r²SCAN+U+rVV10 predicts that Cl6FMnNa4 (space group I-4m2) has a Mn 3d electron count per atom (filled states) of 5.0, an occupied Mn 3d band center relative to the valence band maximum of -3.76 eV, a Cl 3p electron count per atom (filled states) of 5.6, an occupied Cl 3p band center relative to the valence band maximum of -1.79 eV, a F 2p electron count per atom (filled states) of 5.8 and an occupied F 2p band center relative to the valence band maximum of -2.47 eV.
r²SCAN gives the Ca-Cu-Ga compound Ca2Cu5Ga5 (space group Pmmm) an unscreened Drude plasma energy of 5.24 eV, a lowest of the three principal unscreened plasma energies of 4.56 eV, an energy of the lowest plasmon mode of 13.55 eV, a negative of the ratio of the real to the imaginary part of the permittivity at 633 nm of 0.35, a solar absorptance of an opaque sample of 32 % and a visible light transmittance of a 10 nm film of 24 %.
r²SCAN predicts that Ca2GeNSr (space group P4/mmm) has a g(EF) of 0.59 per eV per atom.
r²SCAN predicts that the cesium praseodymium chromium oxide CsPrCr2O8 (space group P-3m1) has an electron DOS mass mde of 3.0 m0, an electron effective density of states (Nc) at 300 K of 1.3e+20 cm⁻³, an energy distance from the lowest conduction band to the next of 0.00 eV, a mh* of 5.1 m0, a hole DOS mass mdh of 7.3 m0 and an effective DOS Nv (T = 300 K) of 5e+20 cm⁻³.